Computed values

Crystal	Symmetry	Case	Theory	Remark	Result
ZnHgMg2Te4	R3m, no. 160	-	GGA-PBEsol	without LO-TO splitting	highest phonon wavenumber at q = 0 (without LO–TO splitting) 278 cm^-1
RuEuAs	P4/nmm, no. 129	-	HSE06+D3(BJ)	-	E_form -0.9 eV atom⁻¹
In3HgZn2Ba6	Immm, no. 71	-	mBEEF	-	average DOS within approximately ±0.4 eV of the Fermi level 0.752 states/eV per atom
Ga2Zn3CdAg2S8	P1, no. 1	-3% uniaxial strain parallel to [010]	r²SCAN	-	direction-averaged hole mass m_h (harmonic mean) 0.558 m0; strain energy 4.208 meV/atom; axial stress under uniaxial loading (tensile positive) -1.977 GPa